DFT-r2SCAN gives Yb2Ni3B6 [Cmmm] an interband ε2 (0.5 eV) of 68, an interband ε2 (0.75 eV) of 50, an interband ε2 (1 eV) of 45, an interband ε2 (1.25 eV) of 36, an interband ε2 (1.5 eV) of 30 and an interband ε2 (2 eV) of 19.
DFT-r2SCAN predicts that ordered YIn0.5Ga1.5 [Fmmm] has an interband ε2 (3 eV) of 14 and an interband ε2 (5 eV) of 8.4.